First-principles data

PBEsol on HSE06 geometries predicts that the model's 6 O atoms bonded to one Ga, one In and one Zn in the amorphous InGa3Zn2O8 in a stack of amorphous HfO2 on amorphous InGa3Zn2O8 (remark: atoms' shifts narrowly missed their lab check; one small model of the interface) has an avg. initial-state O 1s CLS vs. mean BE in the a-InGa<sub>3</sub>Zn<sub>2</sub>O<sub>8</sub> interior of -0.38 eV, a minimum initial-state O 1s core-level shift relative to the mean line inside the amorphous InGa<sub>3</sub>Zn<sub>2</sub>O<sub>8</sub> of -0.72 eV and a maximum initial-state O 1s binding energy minus the corresponding average inside the amorphous InGa<sub>3</sub>Zn<sub>2</sub>O<sub>8</sub> of 0.03 eV.

rev-vdW-DF2 gives C_Se point defect in suspended monolayer 1T-ZrSe<sub>2</sub> (remark: depends on the cell's size; a carrier spreads over the cell; not checked against measurements) a formation energy when neutral (from graphite and solid Se) of 3.74 eV.

harmonic transition-state theory on r2SCAN+rVV10//rev-vdW-DF2 gives the elementary step SiH<sub>3</sub>OC(CH<sub>3</sub>)(CHC(CH<sub>3</sub>)(O))* → SiH<sub>2</sub>OC(CH<sub>3</sub>)(CHC(CH<sub>3</sub>)(O))* + H* over the Co(0001) slab (remark: the same calculation in rev-vdW-DF2 missed its lab check on barriers; a lower, chelated state may have been missed; the path may rise further; it probably has a faster way to split; only an estimate, as no saddle converged; further bonds break past the saddle) a log10 of the rate constant of the forward reaction in s⁻¹ at 200 °C of 9.2, a log10 of the rate constant of the forward reaction in s⁻¹ at 300 °C of 9.6 and a log10 of the rate constant of the forward reaction in s⁻¹ at 400 °C of 10.0.

RPBE//rev-vdW-DF2 gives the CH<sub>2</sub>C* → CHC* + H* step on the Ni-terminated δ-Ni<sub>2</sub>Si(100) slab (axes b < a < c) (remark: not checked against measurements) a ΔE<sub>r</sub> (each adsorbed species calculated separately) of 0.57 eV.